Computed values

tetragonal LiBeAs (space group P4/nmm), n-type carriers by r2SCAN + spin-orbit coupling -> Seebeck coefficient at 900 K (doping 1e+18 per cm³) -603 μV/K, Seebeck coefficient at 900 K (doping 1e+19 per cm³) -408 μV/K, Seebeck coefficient at 900 K (doping 1e+20 per cm³) -239 μV/K, Seebeck coefficient at 900 K (doping 1e+21 per cm³) -149 μV/K
CsCrV2O7 (space group P2/c), at 300 K by r2SCAN+U -> median speed (heat carriers along the worst direction) 1.5 km/s, median lifetime (heat carriers along the worst direction) 22 ps
half-Heusler ScPdSb, hole transport by HSE06 + spin-orbit coupling -> Seebeck coefficient at 300 K (doping 1e+18 per cm³) 415 μV/K, Seebeck coefficient at 300 K (doping 1e+19 per cm³) 224 μV/K, Seebeck coefficient at 300 K (doping 1e+20 per cm³) 81 μV/K, Seebeck coefficient at 300 K (doping 1e+21 per cm³) 26 μV/K
monoclinic Ni$_{2}$Ge$_{3}$O$_{8}$ (space group C2/m) by r2SCAN+U -> net moment 0.00 μB per atom